1. an extra Ag atom in organosilicate glass (SiCOH) with one methyl group to three Si, charge +1, mean over cells: RPA on r2SCAN's orbitals (remark: not checked against measurements; the glass is a bond-switching model; from 1 of 3 cells) change from r2SCAN in the barrier to migrate 10 Å from its lowest site -0.03 eV